Calculated properties

* Ag<sub>5</sub>Al<sub>6</sub> (space group C2/m), Cd-on-Al substitution (next to 2 Ag and 10 Al), sublattice concentration 1/18: r²SCAN a-axis length 9.337 Å, b-axis lattice constant 2.921 Å, cell length c 13.40 Å, average distance from the impurity site to the 12 nearest atoms 2.905 Å, relative change in volume per atom 1.154 %
* La<sub>2</sub>ZnPtO<sub>6</sub> (space group C2/m), Li-on-Zn substitution, sublattice concentration 1/4: PET-OMat-S (machine-learned potential) substitutional energy -0.95 eV